Compound	Case	Functional	O–Pb nearest-neighbour bond length for charge 0 [Å]	Displacement of O from the lattice site in charge state 0 [Å]
B1 PbSe	O(Se)	DD-RSH-CAM	2.27	0.82